Simulation summary

Formula, Symmetry, System, Functional, Result
SrPb2F6, Immm, "(001) surface, 6.2 Å film", DFT-r2SCAN, surface energy 0.34 J/m2
Ti2CF2 MXene, -, "2D form, 2L", rVV10, cleavage energy 0.43 J/m2
Si11C, P-4m2, "neutral native carbon interstitial (C_i), 48-atom supercell", DFT (LDA), density of states within about 0.4 eV of the Fermi level 0.125 states/eV per atom
MgTi2Pt2(100), P4/mbm, d_slab = 3.8 Å, r2SCAN+SOC, density of states within about 0.2 eV of the Fermi level 1.131 states/eV per atom